Computed values

compound  symmetry  system  functional  remark  result
V8CrMo3  C2/m, no. 12  (100) plane strained biaxially by +1.5%  PET-MAD-S 1.6 (machine-learned potential)  -  average volume per atom 14 Å^3/atom
Li2InGaSe2Te2  P1, no. 1  -  r²SCAN  -  ΔH_f -0.9 eV/atom
ordered Si0.5Ge0.375Sn0.125  Cmm2, no. 35  -  TASK  doubtful  k (589 nm) 0.193
Ag7Ge  Fm-3m  +0.5% biaxial strain in the (001) plane  GFN1-xTB (tight binding)  -  average volume per atom 19 Å^3/atom
FeSn4  P4/mcc  -  PBEsol+DMFT  -  maximum long-time d-shell magnetic moment in the paramagnetic phase 0.457 μ_B; largest instantaneous d-electron local moment 1.766 μ_B; quasiparticle mass enhancement 1.464
Fe5CoRh2  I4/mmm, no. 139  (001) plane strained biaxially by -2.25%  HSE06  -  calculated band-gap energy 0.0 eV
MgPd5Cd2  I4/mmm  -  r²SCAN  -  average volume per atom 16 Å^3/atom
Mo2Cr3C2  C2/m, no. 12  -1.2% [100] uniaxial strain  HSE06  -  E_strain 1.440 meV/atom; uniaxial stress (+ tensile, − compressive) -3.054 GPa
NbFe2Si  Fm-3m, no. 225  -  r²SCAN  -  average volume per atom 12 Å^3/atom
Li2SrAsP  I4mm  -  PET-MAD-S 1.6 (machine-learned potential)  -  elastic modulus C44 45.56 GPa; isotropic Poisson ratio (VRH) 0.142; polycrystalline longitudinal sound velocity 5.411 km s⁻¹; aggregate shear-wave velocity V_S 3.496 km s⁻¹; θ_D^el 424.6 K
Mg2Zn3SSe4  R3m, no. 160  biaxially strained by +3% in the (10-10) plane, cell otherwise fixed  PBEsol  -  hole effective mass m_h* harmonically averaged over directions 0.333 mₑ; E_strain 16.26 meV/atom; mean in-plane stress (negative in compression) 3.641 GPa
n-decane (C10H22)  -  pressure: 2 GPa  non-SCC DFTB+LJ (tight binding)  doubtful  electron effective mass 6.22 mₑ
MnCoBi3  Cmmm, no. 65  strained +3.6% in shear between [001] and [010]  SOGGA11  -  magnetic moment 0.8 μB per atom
Nb2W3Mo4  P-3m1, no. 164  -  HISS  -  calculated band-gap energy 0.0 eV
CoIr3  Pm-3m, no. 221  biaxially strained by +2.4% in the (001) plane, cell otherwise fixed  vdW-DF-C09  -  mean density of states in a window of roughly ±0.2 eV centred on E_F 1.523 states/eV per atom; mean magnitude of the group velocity on the Fermi surface 3.825 10⁵ m/s; E_strain 36.50 meV/atom; mean in-plane stress (negative in compression) 16.42 GPa
VGa4  Im-3m  -  MACE-MPA-0 (machine-learned potential)  -  bulk modulus B 72 GPa
Cs2Lu2Bi2S  I4/mmm  +2.4% uniaxial strain along [100]  PBEsol  -  mean density of states in a window of roughly ±0.2 eV centred on E_F 0.292 states/eV per atom; E_strain 5.046 meV/atom; uniaxial stress (+ tensile, − compressive) 1.859 GPa
Ba2ScNbO6  Amm2, no. 38  (010) plane strained biaxially by -4.5%  PBEsol  -  E_strain 59.29 meV/atom; mean in-plane stress (negative in compression) -16.12 GPa
TaMnCu6  P4/mmm, no. 123  constrained to the TaMnNi6 lattice  HSE06  -  calculated band-gap energy 0.0 eV
NaAlSSe  R3m, no. 160  -  SevenNet-0 (machine-learned potential)  -  ΔH_f -1.1 eV/atom
InB3N2P2  Pmm2, no. 25  biaxially strained by +3% in the (010) plane, cell otherwise fixed  HSE06  -  E_onset (α = 10 μm⁻¹) 1.256 eV; reflectance at 589 nm 32.77 %; refractive index at 589 nm 3.091; k (589 nm) 1.286; refractive index at 193 nm 2.275; k (193 nm) 0.652
LaAgSb  P6_3/mmc, no. 194  -  PET-OMat-S (machine-learned potential)  -  elastic modulus C44 39.23 GPa; isotropic Poisson ratio (VRH) 0.271; polycrystalline longitudinal sound velocity 3.471 km s⁻¹; aggregate shear-wave velocity V_S 1.945 km s⁻¹; θ_D^el 214.0 K
Gd2MoO6  I-42m, no. 121  pressure: 16 GPa  HSE06  -  highest spin magnetic moment among all atomic sites 6.837 μ_B
Ca4BiSe2Cl  I4/mmm, no. 139  -  PBEsol  -  calculated band-gap energy 1.0 eV